nonpolar o-phase (Pbcn) HfO2 (001) film with 6 layers of metal ions and vacuum on both sides, indexed on a 4.9 × 5.7 × 5.2 Å cell, with 2 H2O taken up on each face per 28 Å² cell | HSE06 on r²SCAN+rVV10 geometries (remark: not checked against measurements; sensitive to the arrangement of H; the k-mesh can miss a band edge) | two-surface average ionization energy (IE): 7.87 eV | Eea averaged over the two sides: 1.44 eV | theoretical band-gap energy (counting any surface states): 6.43 eV
nonpolar o-phase (Pbcn) Hf0.5Zr0.5O2 (001) film with 6 layers of metal ions and vacuum on both sides, indexed on a 5.0 × 5.7 × 5.2 Å cell, Hf and Zr in alternate planes, with 2 H2O taken up on each face per 28 Å² cell | HSE06 on r²SCAN+rVV10 geometries (remark: not checked against measurements; sensitive to the arrangement of H; the k-mesh can miss a band edge) | two-surface average ionization energy (IE): 7.79 eV | Eea averaged over the two sides: 1.67 eV | theoretical band-gap energy (counting any surface states): 6.11 eV
a free-standing (100) film of 8 cation layers cut from tetragonal (P42/nmc) ZrO2, indexed on a 3.6 × 3.6 × 5.2 Å cell, with 3 H2O taken up on each face per 37 Å² cell | one-shot HSE06 on r²SCAN+rVV10 orbitals and geometries (remark: not checked against measurements; some molecules are loosely bound and turn easily; sensitive to the arrangement of H; the k-mesh can miss a band edge) | two-surface average ionization energy (IE): 7.26 eV | Eea averaged over the two sides: 1.48 eV | theoretical band-gap energy (counting any surface states): 5.78 eV